C (space group Fd-3m), Ni on C's site, in its lowest form at each charge; DD-r²SCAN (remark: the spin is unsure); lowest principal value of the elastic dipole (positive if it expands the crystal) (charge 0): 14.4 eV; middle principal value of the elastic dipole (positive if it expands the crystal) (charge 0): 28.5 eV; highest principal value of the elastic dipole (positive if it expands the crystal) (charge 0): 28.5 eV
GaAs(110) with all Ga on-top sites singly occupied by OH and all As on-top sites by H, band of the As-H stretch of AsH bonded to three Ga (6 modes per cell), cell covering 1.4 square nanometres; rev-vdW-DF2; harmonic wavenumber (intensity-weighted mean): 2129 cm-1
single Ag atom on S-deficient freestanding monolayer 1H-WS2, two neighbouring S atoms removed from the top surface, adsorbed from above, 79-atom sheet supercell; HSE06+rVV10 on r²SCAN+rVV10 geometries; highest filled level relative to the vacuum (on the atom's side): -5.04 eV; lowest empty level relative to the vacuum (on the atom's side): -4.30 eV
intermediate in the aqueous cleavage of the Si-As bond of SiH2(OH)-AsH2 (a cluster model of arsenic-doped silicon) by HF, 3 further explicit waters, etchant at 1 mol/L, associative path; at this point: adduct; B3LYP-D4/C-PCM; Si-As distance (bond to the leaving group): 2.531 Å; Si-F distance (new bond): 1.772 Å; angle between the new bond and the bond to the leaving group: 180 degrees
alpha-Ga2O3, P atom occupying an O lattice site, direction-averaged, q = -1, n_def = 1e20 cm⁻³, carrier-phonon scattering not included; PBEsol (partly with r²SCAN force constants) + T-matrix and Boltzmann transport (remark: the same calculation in r2SCAN missed its lab check on dopants that give free carriers; the defect's scattering is probably a little low); lattice thermal conductivity at 200 K: 18.3 W/(m K); lattice thermal conductivity at 400 K: 9.21 W/(m K); lattice thermal conductivity at 600 K: 6.35 W/(m K)
amorphous Si3N4 with 4.3 NH2 and 4.3 NH per nm², reaction N-H* + AlEt3 → N-AlEt2* + C2H6 (AlEt3 = triethylaluminium), 1.16 nm² cell; r²SCAN+rVV10 (remark: not checked against measurements; its edge-sharing tetrahedra may be unusually reactive; one patch of a glass that a learned potential made; the slab has a lower form); reaction energy (from the separated reactants to the adsorbed products): -1.91 eV; reaction energy (from the separated reactants to the separated products): -1.66 eV; reaction energy (from the separated reactants to the separated products, with the surface annealed): -2.40 eV; desorption energy of the gaseous product: 0.25 eV
Co(CH2CHCH2)(CO)3 on the Co/Si-terminated (110) surface of CoSi2; rev-vdW-DF2; zero-point energy change on adsorption: 0.01 eV; net Bader charge on the adsorbate: -0.04 e; work function change on adsorption (one adsorbate per 1.62 nm²): -0.15 eV; highest harmonic wavenumber of the adsorbate: 3122 cm-1
amorphous TiO2 film surface with an areal OH density of 4.1/nm², reaction O-H* + Mo(cht)(CO)3 → O-Mo(CO)3(cht·H)* (Mo(cht)(CO)3 = tricarbonyl(cycloheptatriene)molybdenum), 1.46 nm² periodic slab, gas held at 10 Pa; transition-state theory on rev-vdW-DF2//r²SCAN+rVV10 (remark: this method missed its lab check on sticking probabilities; one patch of a glass that a learned potential made; the product can fall back, so it assumes a further step that takes 1 s); log10 of the net rate per site in s⁻¹, ignoring competing reactions (150 °C): -7.3; log10 of the net rate per site in s⁻¹, ignoring competing reactions (250 °C): -8.9; log10 of the net rate per site in s⁻¹, ignoring competing reactions (350 °C): -9.9; log10 of the net rate per site in s⁻¹, ignoring competing reactions (450 °C): -10.6
slab model of the cubic ZrO2 (100) surface (Fm-3m, free-standing, 6 cation layers), symmetry-restricted, without adsorbates; r²SCAN on r²SCAN+rVV10 geometries (remark: not checked against measurements); energy of the crystal that it was cut from relative to the bulk monoclinic (P21/c) phase: 167.6 meV per cation
MgO (space group #225), mode I cleavage on (210), cleavage across an interplanar gap of 0.94 Å, exposing Mg and O atoms on each side; r2SCAN; traction (at a rigid opening of 0.15 Å): 17.8 GPa; traction (at a rigid opening of 0.3 Å): 26.2 GPa; traction (at a rigid opening of 0.45 Å): 29.3 GPa; traction (at a rigid opening of 0.51 Å): 29.5 GPa; traction (at a rigid opening of 0.6 Å): 29.1 GPa; traction (at a rigid opening of 0.8 Å): 26.5 GPa
O-O dimer formed by self-trapped holes (peroxide, defect charge +2) in a-InGaZnO4 at a reduced mass density of 5.53 g/cm³; HSE06 (remark: a learned potential made the glass; not checked against measurements, and a related check on crystals missed); standard deviation over sites at the top of the valence band of the transition level (+2/0): 0.17 eV; standard deviation over sites at the top of the valence band of the transition level above valence band (+2/0): 0.18 eV
transition state of the gas-phase reaction Hf(CH3)2Cp2 + Si(OH)(CH3)(OSiH3)2 → Hf(OSi(CH3)(OSiH3)2)(CH3)Cp2 + CH4, singlet path; second reactant: a molecular model of a silanol beside a methyl; surface modeled: a low-k organosilicate; ωB97X-D3(BJ); H-C distance (forming bond): 1.57 Å; H-C Mayer bond order (forming bond): 0.29
interfacial Ta at coincident Mo(001)/TiN(001), 1 solute per 0.79 nm², 8:9 surface unit cell match, twist angle 45°, TiN strain -0.7% and -0.7%; PBEsol (remark: the same calculation in r2SCAN missed its lab check; an idealized interface, with no sites tried inside the TiN); Rice-Wang change in the work of separation per solute atom (negative if embrittling) (solute on the TiN fracture surface): 5.30 eV
the gas-phase dissociation GaMe3(NH3)⁻ (in loosely held pieces) → GaMe3⁻ + NH3; ωB97M-V//ωB97X-D3(BJ) (remark: not checked against measurements; the ion is at best metastable; a dipole-bound anion wouldn't show in this basis); dissociation energy at 0 K: 0.18 eV
one Ru adatom on free-standing monolayer 1H-MoS2 with a 21.8° pentagon-heptagon tilt boundary containing S-S bonds; r²SCAN+rVV10 (remark: not checked against measurements; assumes that the spin changes freely; leaving the opening costs more); barrier to pass through the sheet from its deepest site: 1.49 eV
C6H6* on Ru(10-15); RPBE//rev-vdW-DF2 (remark: the same calculation in rev-vdW-DF2 missed its lab check on binding energies); harmonic free energy of adsorption at 10 Pa (200 °C): 0.26 eV; harmonic free energy of adsorption at 10 Pa (300 °C): 0.51 eV; harmonic free energy of adsorption at 10 Pa (400 °C): 0.75 eV
bare Cu(111) vs. a-HfO2 (6.7 OH/nm²), initial uptake of HfI4 after the inhibitor 3-hexyne (100 Pa; a layer with a one-molecule gap in each cell wherever it stays), P_prec = 10 Pa; transition-state theory on r²SCAN+rVV10 (no better than guessing on published processes) (remark: this method missed its lab check on sticking probabilities; first steps on ideal surfaces, not a film's selectivity; one patch of a glass that a learned potential made; this approach missed its lab check on selectivity; uptake on Cu(111) may be too high; uptake on HfO2 may be too high); log10 of the uptake rate on Cu(111) over that on HfO2 (250 °C): 0.0; log10 of the uptake rate on Cu(111) over that on HfO2 (350 °C): 0.0
bimolecular gas-phase exchange PtF6 + BH3 → PtHF5 + BH2F; CCSD(T)//ωB97X-D3(BJ) (remark: not checked against measurements; a large T1 diagnostic; a species has a lower, rearranged form; strong spin-orbit coupling is left out); reaction enthalpy at 298 K: -237.2 kJ/mol
Pt_6 on α-Al2O3(0001) with 15.3 μ-OH per nm² (hydroxylated surface), lowest-lying isomer found, unreacted with the support; rev-vdW-DF2 (remark: the same calculation in r2SCAN+rVV10 missed its lab check; the program warned about an electronic state); binding energy per atom against free atoms (positive if bound): 3.88 eV
uncovered (010) face of NiSi in the Pnma axis convention where b is the smallest lattice constant, etch step CH3Cl(g) → CH3 (on 1 Si) + Cl (on 1 Si) (CH3Cl breaking its C-Cl bond), simulation cell with a 1.13 nm² cross-section parallel to the surface; r²SCAN+rVV10 (remark: the surface is metastable, as it has a lower form); zero-point correction to the adsorption energy before reaction: 0.03 eV; zero-point correction to the reaction energy (from the separated reactants to the product): 0.00 eV
H2O2(a) → OOH(a) + H(a) on the Ir(111) facet; optB88-vdW//rev-vdW-DF2 (remark: the same calculation in rev-vdW-DF2 missed its lab check; further bonds break past the saddle); activation barrier from the adsorbed reactant: 0.58 eV; energy of the transition state relative to the gas-phase reactant: -0.09 eV
CH2N(a) → HCN(a) + H(a) on the Rh(111) facet; rev-vdW-DF2 (remark: not checked against measurements); reaction energy (each species adsorbed separately): 0.14 eV
Cu (space group #225), substitutional-interstitial Mo-O pair (Mo on the Cu site), 108-site cell, d_pair = 1.90 Å, 3 host neighbors in common, CN(O–Cu) = 3; r2SCAN (remark: not checked against measurements); binding energy (positive if they attract): 0.410 eV
clean Mo(110), C atom (in CH2; bonded to 2 H, and to 3 Mo of the surface) of the adsorbed product of the step Me* → CH2* + H* (earlier: Me is adsorbed alone), at a coverage of 0.89/nm²; PBEsol ΔSCF on r²SCAN+rVV10 geometries (remark: the product may have lower forms); core-level C 1s binding energy (from the Fermi level, calibrated to one measured line): 283.57 eV